When CdIn2GeP4 (I-42m) is calculated with MACE-MPA-0 (machine-learned potential), the volume is 25 Å³/atom.
When orthorhombic In$_2$GaP$_2$As (No. 44) is calculated with r2SCAN, the volume is 25 Å³/atom.
We ran r2SCAN on hexagonal LaZnSi (No. 187) and found that its bulk modulus is 79 GPa.
When triclinic C$_2$ClNO (No. 2) is calculated with N12-SX, the electron effective mass is 4.34 m_e.
We ran optB86b-vdW on tetragonal MgTiRh$_4$Zn$_2$ (No. 119) and found that its density of states within about 0.4 eV of the Fermi level is 0.419 states/eV per atom.
We ran PBEsol on orthorhombic Co$_8$InSiAl$_6$ (No. 69) and found that its volume is 12 Å³/atom.
When orthorhombic V$_3$FeN (No. 63) is calculated with r²SCAN+rVV10, the calculated band gap is 0.0 eV.
When tetragonal ordered Mg$_{0.5}$Cd$_{0.5}$TlF$_3$ (No. 123) is calculated with PET-MAD-S 1.6 (machine-learned potential), the volume is 15 Å³/atom.
When tetragonal MgMn$_2$Rh$_3$ (No. 123) is calculated with PBEsol+DMFT, the largest lasting moment of a d shell in the paramagnet is 3.805 μB and the largest instantaneous moment of a d shell is 3.936 μB.
When orthorhombic Hf$_3$Nb (No. 63) is calculated with r2SCAN, the volume is 21 Å³/atom.
We ran r2SCAN on tetragonal ordered NiGe$_{0.5}$Si$_{0.5}$ (No. 129) ((001) biaxial strain, ε = +3%) (remark: doubtful) and found that its energy relative to the unstrained cell is 15.87 meV/atom.
We ran PBEsol on monoclinic PtGe$_6$S$_2$Se$_5$ (No. 12) (remark: doubtful) and found that its longest distance from Ge to its first shell of neighbours is 3.027 Å.
When rhombohedral LiIrSi$_2$O$_6$ (No. 146) is calculated with r2SCAN, the electron effective mass is 2.04 m_e.
We ran HSE06 on orthorhombic Ag$_5$Al$_7$ (No. 38) and found that its calculated band gap is 0.0 eV.
We ran r2SCAN on R-Nb2O5 (C2/m) (-1.5% biaxial strain in the (100) plane) and found that its hole mass (harmonic mean over directions) is 1.904 m_e.
We ran MS-PBEl on rhombohedral TaRuCu$_3$Pt (No. 160) and found that its density of states within about 0.4 eV of the Fermi level is 0.818 states/eV per atom.